Computed values

At the HSE06 on r²SCAN+rVV10 geometries level, layered hexagonal (held flat) AlN with Sr on 4.17% of the cation sites and Ti on 4.17% of the cation sites (stress-free, one quasi-random Al44Sr2Ti2N48 cell) (remark: not checked against measurements) shows a ΔEv relative to wurtzite (anion alignment) of 0.58 eV and a CBM relative to wurtzite CBM (aligned at the anions) of -0.54 eV.
At the HSE06 on r²SCAN+rVV10 geometries level, monolayer PtSe2 on a polar monolayer of α-In2Se3-type Al2Se3 (1×1 on 1×1 cells, the polar layer strained to fit, the polar layer's dipole away from PtSe2, which lies on its sixfold side) (remark: not checked against measurements) shows a VBM energy difference ΔE_VBM (PtSe2 minus polar layer) of 1.020 eV, a valence-band maximum (VBM) energy of PtSe2 aligned to the vacuum beneath the polar layer of -3.957 eV, an energy of the PtSe2 conduction band minimum minus that of the polar layer of 0.692 eV and an ECB of PtSe2 on the vacuum scale (zero in the vacuum beneath the polar layer) of -2.003 eV.
According to r²SCAN+rVV10, Ge dangling bond with two Ge and one O back bonds near the Ge(001)/GeO2 interface (0.9 Å into the Ge from interface 1, total charge 0, reaction: Ge-F + H2O → Ge-OH + HF) (remark: one path at one site in one model; not checked against measurements) has an energy of the initial state with respect to a lone neutral passivated site and a free H2O molecule of -0.43 eV, an energy of the transition state with respect to a lone neutral passivated site and a free H2O molecule of 0.37 eV and a final-state energy relative to the isolated neutral passivated site and gas-phase H2O of -0.36 eV.
At the DD-PBE0 on HSE06 geometries level, a gallium-on-phosphorus substitution (Ga_P) in zinc-blende InP in F-43m (charge -1, spin 1/2, about C1 symmetry, nucleus: P with 4 In at 2.56 to 2.58 Å, 4.21 Å from the atom with the most spin) shows a N↑ − N↓ in the atom's Voronoi cell of 0.067 electrons.
According to r2SCAN, Cl at the (21-31) twin boundary in hcp Ru (substituting for Ru 0.8 Å from the boundary plane, one solute atom per 0.93 nm²) (remark: this method missed its lab check) has an impurity segregation energy with respect to the substitutional position in bulk Ru (negative = attractive) of -1.57 eV.
At the PBEsol level, Si-doped tetragonal Hf0.25Zr0.75O2 (P42/nmc) with 3.12% of the cation sites substituted (cell and ions relaxed to zero stress, single Zr24Hf7SiO64 SQS cell) (remark: the same calculation in r2SCAN+rVV10 missed its lab check) shows an energy relative to the polar o-phase (Pca2_1) of -2.9 meV per formula unit.
At the r²SCAN+rVV10 level, one Se atom on free-standing graphene with a trivacancy (at the transition state for passing through) (remark: bonds of the sheet break open; within the noise) shows a harmonic wavenumber of the guest with the sheet held still, 3rd highest mode, negative if imaginary of -92 cm-1.
According to r²SCAN on HSE06 geometries, N on O's site next to Si on Y's site in cubic Y2O3 in Ia-3 (charge +3, spin 1/2, on the Y site with 6 O at a mean 2.28 Å, about C1 symmetry, nucleus: Y with 6 O at 2.18 to 2.47 Å, 3.37 Å from the atom with the most spin) (remark: the isotropic part lacks core polarization) has an isotropic hyperfine constant a of yttrium-89 of -7.10 MHz and a ⁸⁹Y uniaxial hyperfine constant (A∥ − a_iso)/2 of -0.98 MHz.
At the rev-vdW-DF2 level, Al-terminated NiAl(100) with adsorbed AlH2(acac) (acac: acetylacetonate) (remark: a bond is so stretched that an adsorbate may be little more than its pieces) shows a shortest Al(adsorbate)–Al(surface) bond length of 2.79 Å, a shortest O-Al distance (adsorbate O, surface Al) of 1.83 Å, a shortest C-Al distance (adsorbate C, surface Al) of 2.14 Å, a shortest H-Al distance (adsorbate H, surface Al) of 1.66 Å, a max. C-C bond length (adsorbate) of 1.52 Å and a longest intra-adsorbate Al-O bond length of 1.94 Å.
At the level of a mean-field microkinetic model on optB88-vdW//rev-vdW-DF2 (worse than guessing on published processes), thermal atomic layer deposition of molybdenum on Mo(321) from alternating pulses of MoO2(acac)2 and O2 (doses: 10 Pa for 2 s then 100 Pa for 10 s, with 5 s purges, acac: acetylacetonate) (remark: this model missed its lab check; every site acts as a step edge in the model; the precursor already loosens a ligand as it lands; the model has no sink for the precursor's carbon, so any that stays limits growth; saturation is unsure, as dense layers rebuild the surface; no growth of Mo, with solid C favoured; that may be false, as this functional puts deposition too far uphill) shows a net areal density of Mo atoms added per cycle at 200 °C of 0.00 atoms/nm² and a net areal density of Mo atoms added per cycle at 300 °C of 0.00 atoms/nm².
According to r²SCAN+rVV10//rev-vdW-DF2, SiHCl3* dissociation into SiCl3* and H* on Si-terminated NbSi2(10-12) with 16.3 preadsorbed F atoms per nm² (in-plane cell area 1.53 nm²) (remark: the same calculation in rev-vdW-DF2 missed its lab check on clean surfaces' barriers; the surface itself rearranges; the layer has a lower arrangement that the search missed; the barrier may be too high, as the path starts above the reactants' lowest state; the layer rearranges into a higher form than its reference, and a lower one may exist; may include a further rebuilding of the surface) has an activation barrier relative to the adsorbed reactant of 3.49 eV.
At the DD-r²SCAN level, a hydrogen–nitrogen defect pair (H_i–N_C) in 4H-SiC (ground-state configuration in each charge state) (remark: not checked against measurements) shows a relaxation volume ΔV_rel of the 0 charge state of -0.2 Å^3, a slope of the defect formation energy versus biaxial strain in the (001) plane (tensile positive) for charge state 0 of 30 meV/%, a dE_f/dε for uniaxial stress ∥ [100] (ε > 0 in tension, q = 0, min. over orientations) of 1 meV/% and a strain derivative of the defect formation energy for uniaxial stress along [100] (tensile strain positive), charge state 0, maximum over defect orientations of 34 meV/%.